ωB97X-D3(BJ) gives the reactant complex of the gas-phase oxidative addition WCp2 + N2H4 → W(NH2)2Cp2 (triplet) a length of the N-N bond cleaved in the reaction of 1.43 Å, a Mayer bond order of the N-N bond cleaved in the reaction of 1.09, a W–N bond length (shorter bond formed by the reaction) of 3.85 Å, a W–N bond order (Mayer) for the shorter of the bonds formed in the reaction of 0.03, a W–N bond length (longer bond formed by the reaction) of 4.01 Å and a bond order from Mayer analysis of the longer W–N bond formed on going from reactants to products of 0.00.
ωB97X-V predicts that the transition state for gas-phase oxidative addition of N2H4 to NiCl2 to give Ni(NH2)2Cl2 (singlet path) (remark: spin-contaminated) has a breaking N–N bond length of 2.29 Å, a Mayer bond order of the scissile N–N bond of 0.30 and a r(Ni–N) for the bond being formed of 1.91 Å.